Computed values

According to hybrid DFT (HSE06), Ag$_{3}$SbO$_{4}$ (space group P4$_{1}$22, No. 91) (spin polarisation off) has a formation energy of -0.6 eV per atom.
At the DFT-PBEsol level, Ca5Ni2Sb (space group I4/mcm) shows a formation energy of -0.4 eV per atom.
According to r2SCAN+rVV10, ordered GaSe$_{0.75}$S$_{0.25}$ (space group P6$_{3}$mc, No. 186) has a magnetic moment of 0.0 μB per atom.
At the hybrid DFT (HSE06) level, Ba$_{3}$(AsO$_{4}$)$_{2}$ (space group R$\bar{3}$m, No. 166) shows a calculated band gap of 6.3 eV.